First-principles data

Manganese incorporated on the silicon sublattice (Mn<sub>Si</sub>) in TaSi<sub>2</sub> (tantalum disilicide) (P6<sub>2</sub>22, #180) was studied in optB86b-vdW on r2SCAN geometries (remark: not checked against measurements), where its E<sub>sol</sub>(Mn), μ_Mn = E<sub>bulk</sub>(Mn), μ_Si = E<sub>bulk</sub>(Si) equals 1.13 eV.

Zn on Zr's site in ZrN (Fm-3m) was studied in PBEsol on r2SCAN geometries (remark: not checked against measurements), where its E<sub>sol</sub>(Zn), μ_Zn = E<sub>bulk</sub>(Zn), μ_Zr = E<sub>bulk</sub>(Zr) equals 4.07 eV.

an extra Sb atom in hydrogenated amorphous silicon nitride (SiN:H) with 20% H (charge +2, Fermi level at mid-gap, mean over cells' lowest sites) was studied in DD-PBE0 on r2SCAN geometries (remark: not checked against measurements; the glass is a bond-switching model; the guest binds to a flaw of the glass in some cells), where its solution energy referenced to the isolated Sb atom equals 1.15 eV.

Tantalum incorporated on the molybdenum sublattice (Ta<sub>Mo</sub>) in MoSi<sub>2</sub> (moly disilicide) (I4/mmm, #139) was studied in r2SCAN (remark: not checked against measurements; may not be converged with the cell's size), where its E<sub>sol</sub>(Ta), μ_Ta = E<sub>bulk</sub>(Ta), μ_Mo = E<sub>bulk</sub>(Mo) equals 0.40 eV.

One He atom in HfAl<sub>2</sub>O<sub>5</sub> glass (most favorable site in one cell, center to nearest glass atom 2.28 Å before insertion, shortest contact after insertion 2.36 Å for He–O) was studied in PBE0-D3(BJ) on r2SCAN+rVV10 geometries (remark: not checked against measurements; a learned potential made the glass), where its insertion energy (from the gas phase, negative when bound) equals 0.28 eV.

Au on Al's site in RuAl (Pm-3m) was studied in r2SCAN (remark: not checked against measurements), where its E<sub>sol</sub>(Au), μ_Au = E<sub>bulk</sub>(Au), μ_Al = E<sub>bulk</sub>(Al) equals 2.87 eV.

Tin in an interstitial position (Sn<sub>i</sub>) in Ti<sub>2</sub>N (dititanium nitride) (P4<sub>2</sub>/mnm, #136) was studied in optB86b-vdW on r2SCAN geometries (remark: not checked against measurements), where its solution energy of Sn relative to bulk Sn equals 5.90 eV.

O bound to the Al vacancy in RhAl (rhodium aluminide) (Pm-3m, #221) (O with 4 Al and 1 Rh neighbors, one Rh leaving its site to form the antisite Rh_Al, incl. vacancy formation, μ_O from H<sub>2</sub>O consumed and H<sub>2</sub> released, μ_Al from pure Al) was studied in r2SCAN (remark: not checked against measurements), where its solution energy without ZPE correction equals 4.67 eV and its heat of solution with zero-point correction equals 4.43 eV.

Within r2SCAN, ruthenium in an interstitial position (Ru<sub>i</sub>) in Ti<sub>2</sub>CN (I4<sub>1</sub>/amd, #141) (ordered alloy) (remark: not checked against measurements) is found to have a solution energy of Ru relative to bulk Ru of 8.89 eV.

Within HSE06 on r2SCAN geometries, a single Al impurity in hydrogenated a-SiC with 42% H (q = 0, average of the lowest-energy sites of the cells) (remark: not checked against measurements; the glass is a bond-switching model) is found to have a solution energy referenced to the isolated Al atom of -1.98 eV.

interstitial Cu in Si-rich a-SiN:H (13 at.% H) (charge q = -1, E<sub>F</sub> − E<sub>VBM</sub> = E<sub>g</sub>/2, mean of the per-cell minimum-energy sites) was studied in HSE06 on r2SCAN geometries (remark: not checked against measurements; the glass is a bond-switching model; the guest binds to a flaw of the glass in some cells), where its solution energy referenced to the isolated Cu atom equals -1.15 eV.

amorphous Ta<sub>4</sub>N with one added Ta atom (atom relaxed after insertion at the largest voids, unweighted mean over sites) was studied in PBEsol on r2SCAN geometries (remark: not checked against measurements; a learned potential made the glass), where its solution energy relative to bulk Ta equals 0.13 eV.

Nickel incorporated on the copper sublattice (Ni<sub>Cu</sub>) in CuAl<sub>2</sub> (copper dialuminide) (I4/mcm, #140) (Δμ<sub>i</sub> ≤ 0 and vacancy E<sub>f</sub> ≥ 0 as the only bounds on the rich limits, no limits from other compounds) was studied in r2SCAN (remark: not checked against measurements), where its solution energy of Ni under Cu-rich conditions, relative to bulk Ni equals -0.92 eV and its solution energy of Ni under Al-rich conditions, relative to bulk Ni equals -1.39 eV.

O bound to the Rh vacancy in RhSi (rhodium monosilicide) (Pnma, #62) (O neighboring 3 Si, incl. Rh vacancy formation, μ_O from H<sub>2</sub>O with H<sub>2</sub> as product, μ_Rh from pure Rh) was studied in RPBE on rescaled r2SCAN geometries (remark: not checked against measurements), where its solution energy without ZPE correction equals 2.95 eV and its dissolution energy with r2SCAN zero-point correction equals 2.75 eV.

One He atom in hydrogenated amorphous silicon carbonitride (a-SiCN:H, 21 at.% H, Si<sub>46</sub>N<sub>32</sub>C<sub>26</sub>H<sub>28</sub> cell) (most favorable site in one cell, center to nearest glass atom 2.59 Å before insertion, shortest contact after insertion 2.59 Å for He–H) was studied in rev-vdW-DF2 on r2SCAN+rVV10 geometries (remark: not checked against measurements; the glass is a bond-switching model), where its insertion energy (from the gas phase, negative when bound) equals -0.07 eV.

Within RPBE on r2SCAN geometries, Ti on Ta's site in TaN (P-6m2) (remark: not checked against measurements) is found to have an E<sub>sol</sub>(Ti), μ_Ti = E<sub>bulk</sub>(Ti), μ_Ta = E<sub>bulk</sub>(Ta) of -0.75 eV.

an added Al atom in a-SiN:H (H content 20 at.%) (charge q = +1, E<sub>F</sub> − E<sub>VBM</sub> = E<sub>g</sub>/2, mean of the per-cell minimum-energy sites) was studied in PBEsol on r2SCAN geometries (remark: not checked against measurements; the glass is a bond-switching model; the guest binds to a flaw of the glass in some cells), where its solution energy relative to bulk Al equals -0.59 eV and its solution energy referenced to the isolated Al atom equals -4.40 eV.

Within r2SCAN+rVV10, one Kr atom in a-SiOCN (11 at.% H, Si<sub>40</sub>O<sub>40</sub>N<sub>18</sub>C<sub>10</sub>H<sub>14</sub> supercell) (most favorable site in one cell, center to nearest glass atom 2.99 Å before insertion, shortest contact after insertion 3.00 Å for Kr–H) (remark: not checked against measurements; the glass is a bond-switching model) is found to have an insertion energy (from the gas phase, negative when bound) of -0.32 eV and a vibrational zero-point contribution to the solution energy E<sub>sol</sub> of 0.01 eV.

Copper incorporated on the molybdenum sublattice (Cu<sub>Mo</sub>) in Mo<sub>2</sub>N (dimolybdenum nitride) (I4<sub>1</sub>/amd, #141) was studied in r2SCAN (remark: not checked against measurements; the host's order may not be its lowest; the perfect host can distort, which makes this less sure; may not be converged with the cell's size), where its E<sub>sol</sub>(Cu), μ_Cu = E<sub>bulk</sub>(Cu), μ_Mo = E<sub>bulk</sub>(Mo) equals 0.51 eV.

Within r2SCAN on r2SCAN+rVV10 geometries, one Ne atom in phosphorus-doped oxide (PSG) with 1 P per 8 Si (Si<sub>32</sub>P<sub>4</sub>O<sub>74</sub> cell) (most favorable site in one cell, center to nearest glass atom 3.08 Å before insertion, shortest contact after insertion 3.09 Å for Ne–O) (remark: not checked against measurements; the glass is a bond-switching model) is found to have an insertion energy (from the gas phase, negative when bound) of -0.06 eV.

Within RPBE on r2SCAN geometries, an extra Sb atom in amorphous TaN (relaxed from the largest voids, mean over sites) (remark: not checked against measurements; a learned potential made the glass) is found to have a solution energy relative to bulk Sb of 1.97 eV.

H bound to the B vacancy in TiB<sub>2</sub> (titanium diboride) (P6/mmm, #191) (H coordinated by 1 B, vacancy formation energy included, H referenced to gas-phase H<sub>2</sub> and removed B to elemental B) was studied in r2SCAN (remark: not checked against measurements), where its solution energy without ZPE correction equals 3.05 eV and its heat of solution with zero-point correction equals 3.11 eV.

Within r2SCAN, interstitial Zn in Si-rich a-SiN:H (13 at.% H) (q = 0, average of the lowest-energy sites of the cells) (remark: not checked against measurements; the glass is a bond-switching model) is found to have a solution energy relative to bulk Zn of 0.91 eV and a solution energy referenced to the isolated Zn atom of -0.57 eV.

Within PBEsol on r2SCAN geometries, Al on Nb's site in NbC (Fm-3m) (remark: not checked against measurements; the ideal crystal is unstable in this method) is found to have an E<sub>sol</sub>(Al), μ_Al = E<sub>bulk</sub>(Al), μ_Nb = E<sub>bulk</sub>(Nb) of 1.97 eV.

One triplet O2 molecule in a-SiN:H with 20 at.% H (Si<sub>44</sub>N<sub>62</sub>H<sub>26</sub> model) (most favorable site in one cell, center to nearest glass atom 3.02 Å before insertion, shortest contact after insertion 2.55 Å for O–H) was studied in rev-vdW-DF2 on r2SCAN+rVV10 geometries (remark: not checked against measurements; the glass is a bond-switching model; the search can miss sites where the gas takes an electron or reacts), where its insertion energy (from the gas phase, negative when bound) equals -0.33 eV.

Within r2SCAN, Co on W's site in W2C (P-31m) (rich limits set by the pure elements or spontaneous vacancies, ignoring other compounds) (remark: not checked against measurements) is found to have a solution energy of Co under W-rich conditions, relative to bulk Co of 0.75 eV and a solution energy of Co under C-rich conditions, relative to bulk Co of 0.71 eV.

amorphous HfO<sub>2</sub> with one added Cu atom (charge q = +1, E<sub>F</sub> − E<sub>VBM</sub> = E<sub>g</sub>/2, mean of the per-cell minimum-energy sites) was studied in PBEsol on r2SCAN geometries (remark: not checked against measurements; a learned potential made the glass; the glass settled further in some cells), where its solution energy relative to bulk Cu equals 0.84 eV and its solution energy referenced to the isolated Cu atom equals -3.24 eV.

N trapped at a vacancy of Ti in TiAl (P4/mmm) (N next to 2 Al and 3 Ti, including the vacancy's formation, N taken from N2 gas, removed Ti referred to the pure element) was studied in PBEsol on rescaled r2SCAN geometries (remark: not checked against measurements; run without spin, though r2SCAN would give the crystal moments; a site further from the vacancy may bind it more), where its solution energy without ZPE correction equals -0.46 eV and its dissolution energy with r2SCAN zero-point correction equals -0.44 eV.

an extra Co atom in organosilicate glass (SiCOH) with one methyl group to each Si (charge q = +1, E<sub>F</sub> − E<sub>VBM</sub> = E<sub>g</sub>/2, mean of the per-cell minimum-energy sites) was studied in HSE06 on r2SCAN geometries (remark: not checked against measurements; the glass is a bond-switching model), where its solution energy referenced to the isolated Co atom equals -1.36 eV.

Within PBEsol on r2SCAN geometries, molybdenum in an interstitial position (Mo<sub>i</sub>) in Ta<sub>2</sub>C (ditantalum carbide) (P-3m1, #164) (remark: not checked against measurements) is found to have a solution energy of Mo relative to bulk Mo of 7.24 eV.

Within RPBE on rescaled r2SCAN geometries, interstitial C in NiAl (Pm-3m) (most stable site, C taken from CH4 with release of H2) (remark: not checked against measurements) is found to have a solution energy without ZPE correction of 4.30 eV and a dissolution energy with r2SCAN zero-point correction of 3.77 eV.

Within r2SCAN, titanium in an interstitial position (Ti<sub>i</sub>) in Ta<sub>2</sub>N (tantalum heminitride) (P-31m, #162) (remark: not checked against measurements; a lower, disordered structure isn't counted) is found to have a solution energy of Ti relative to bulk Ti of 6.94 eV.